DFT results

compound  space group  system  method  remark  result
MoN  Pnma  one B atom captured by the Mo monovacancy, nearest neighbors of B: 3 N  DFT (r2SCAN)  not checked against measurements  binding energy of interstitial boron to the vacancy excluding ZPE (positive for attraction) 2.64 eV; interstitial B–vacancy binding energy including zero-point energy (positive = attractive) 2.63 eV
Hf  P6_3/mmc  B bound to a monovacancy, nearest neighbors of B: 6 Hf  RPBE on rescaled r2SCAN geometries  not checked against measurements; a site further from the vacancy may bind it more  binding energy of interstitial boron to the vacancy excluding ZPE (positive for attraction) -0.03 eV; zero-point-corrected vacancy binding energy E_bind of interstitial B (ZPE from r2SCAN, positive when binding is favorable) -0.03 eV
V  Im-3m  B bound to a monovacancy, nearest neighbors of B: 14 V  DFT (r2SCAN)  not checked against measurements; run without spin, though r2SCAN would give the crystal moments  binding energy of interstitial boron to the vacancy excluding ZPE (positive for attraction) 2.31 eV; interstitial B–vacancy binding energy including zero-point energy (positive = attractive) 2.38 eV
NbSi2  P6_222  one B atom captured by the Nb monovacancy, nearest neighbors of B: 4 Si  r2SCAN+rVV10 on rescaled r2SCAN geometries  not checked against measurements  binding energy of interstitial boron to the vacancy excluding ZPE (positive for attraction) 0.60 eV; zero-point-corrected vacancy binding energy E_bind of interstitial B (ZPE from r2SCAN, positive when binding is favorable) 0.59 eV